DFT-r2SCAN predicts that the (301) face of ZrFeCo (Imma, No. 74) has a surface energy σ of 2.41 J/m².

DFT-r2SCAN predicts that the (31̄2̄1) face of Lu₆Pt₇Cu (R3̄, No. 148) has a surface energy σ of 1.45 J/m².

r²SCAN+rVV10 gives the (101̄2) face of BaAuBi (P6₃/mmc, No. 194) a surface energy σ of 0.67 J/m².

DFT-r2SCAN predicts that the (011) face of Ta₃₅WN₁₈ (P1, No. 1) has a surface energy σ of 2.65 J/m².